Simulation summary

freestanding Hf$_{0.5}$Zr$_{0.5}$O$_2$ membrane with (100) faces and 6 cation layers, derived from the monoclinic P21/c polymorph, Hf/Zr in alternate layers, double-sided adsorption, 3 H$_2$O per side, cell area 27 Å²
functional: LDA on r2SCAN+rVV10 geometries
remark: the same calculation in r2SCAN+rVV10 missed its lab check
surface energy σ (mean of both faces, relative to the crystal and free H2O at 0 K): -0.95 J/m^2
total-energy change on adsorption per H$_2$O added to the pristine slab (negative if stabilizing): -1.638 eV

freestanding ZrO$_2$ membrane with (010) faces and 6 cation layers, derived from the antipolar orthorhombic Pbca polymorph, indexed using lattice parameters 10.1, 5.3 and 5.1 Å, applied biaxial strain of -1.5%, nothing adsorbed
functional: one-shot HSE06 on r2SCAN+rVV10 orbitals and geometries
remark: not checked against measurements
surface energy σ (mean of both faces, relative to the equally strained crystal): 1.67 J/m^2
E − E$_{bulk}$(monoclinic P21/c, unstrained): 504.6 meV per cation
energy of the equally strained parent crystal relative to the unstrained bulk monoclinic (P21/c) phase: 73.5 meV per cation

substrate-free HfO$_2$ film with a thickness of 6 cation layers, cut parallel to the (011) plane of the polar Pca21 crystal, polarization along c, 1 F⁻ adsorbed on the positive surface and 1 O replaced by F on the negative surface per 37 Å² cell
functional: HSE06 on r2SCAN+rVV10 geometries
remark: not checked against measurements
surface energy σ (mean of both faces, relative to the crystal and free HF and H2O at 0 K): 0.91 J/m^2
ΔE vs. bulk m-phase (P21/c) and free HF and H$_2$O at 0 K: 424.1 meV per cation
energy of the uncleaved crystal above the bulk monoclinic phase (space group P21/c): 72.4 meV per cation
energy change ΔE on adding charges to the faces of the bare film by uptake of HF and loss of H$_2$O (per pair, negative when favoured): -4.102 eV
vacuum level offset ΔE$_{vac}$ (positive polar face minus negative polar face): 2.10 eV
ionisation potential shift relative to the clean slab (measured from the bulk valence band maximum, averaged over the two faces): 1.08 eV